Q: What does r²SCAN+rVV10 give for TaTe<sub>2</sub> (Pnma)?
A: The states at Fermi level with spin-orbit coupling is 0.46 per eV per atom.

Task: estimate the r²SCAN result for Gd<sub>2</sub>RhAu (Amm2).
Answer: states at Fermi level with spin-orbit coupling 0.63 per eV per atom

Task: estimate the r²SCAN result for La<sub>4</sub>TaN<sub>5</sub> (I4).
Answer: states at Fermi level with spin-orbit coupling 0.32 per eV per atom and cohesive energy with spin-orbit coupling 6.18 eV/atom

Task: estimate the r²SCAN result for Fe<sub>2</sub>Pd<sub>8</sub>Te (C2/m).
Answer: states at Fermi level with spin-orbit coupling 0.61 per eV per atom

Task: estimate the r²SCAN+rVV10 result for Zr2Te3 (P21/m).
Answer: states at Fermi level with spin-orbit coupling 0.21 per eV per atom

Q: What does r²SCAN give for Ca<sub>2</sub>Au<sub>3</sub>AlGe<sub>4</sub> (P-4m2)?
A: The states at Fermi level with spin-orbit coupling is 0.23 per eV per atom.

Q: What does r²SCAN give for MgAg<sub>2</sub>Au (P4/mmm)?
A: The states at Fermi level with spin-orbit coupling is 0.28 per eV per atom.

Q: What does r²SCAN give for HfCu<sub>4</sub>Zn<sub>8</sub> (I4/mmm)?
A: The states at Fermi level with spin-orbit coupling is 0.33 per eV per atom and the cohesive energy with spin-orbit coupling is 2.72 eV/atom.